Calculated properties

NiPd2Mn (#123) by LDA (remark: not the ground state) → elastic constant C12 90.32 GPa, elastic constant C13 164.1 GPa, elastic constant C33 220.2 GPa, elastic constant C44 104.6 GPa, largest spin moment on one atom 3.525 μB, orbital moment of the most magnetic element 0.022 μB
NiRu6Fe2Sc3 (#166), with the lattice vectors of Sc3Fe2Co6Ni by PBEsol+DMFT → largest lasting moment of a d shell in the paramagnet 0.873 μB, largest instantaneous moment of a d shell 1.930 μB, mass enhancement of the quasiparticles 1.627
Sn2MnZr6 (#189), pressure: 8 GPa by PBEsol → density of states within about 0.2 eV of the Fermi level 1.032 states/eV per atom
ZrAg2MgSe4 (#82) by PBEsol → calculated smallest direct gap 1.903 eV
SnAg4SiS2Te4 (#8), under uniaxial strain of +1.2% in the [010] direction by HSE06 → calculated smallest direct gap 1.099 eV, energy relative to the unstrained cell 0.715 meV/atom, uniaxial stress, positive in tension 0.393 GPa
beta-acetonitrile (C2H3N) (Cmc21), at 2 GPa by MN15-L → calculated smallest direct gap 7.201 eV
NiV4InSe8 (#216) by optB88-vdW → density of states within about 0.4 eV of the Fermi level 0.481 states/eV per atom, spin polarisation near the Fermi level -23.47 %, largest spin moment on one atom 1.257 μB
NbTaN2 (#44), under biaxial strain of +1.6% in the (001) plane by PBEsol → volume 11 Å³ per atom